DFT results

Crystal  System  Method  Remark  IIR per cell (E ⊥ surface) [km/mol]
a-SiO2 with 4.1 surface OH sites per nm²  band of the bend of OH bonded to Si (mixed with the motion of the slab's own bonds; the higher in wavenumber of 2 such; one mode per cell) at the reacting site before the step O-H* + Si(nPr)Cl3 → O-Si(nPr)Cl2* + HCl, 1.5 nm² cell  rev-vdW-DF2  not checked against measurements; one small patch, and a learned potential made the glass; less sure, as it couples to atoms that were held  87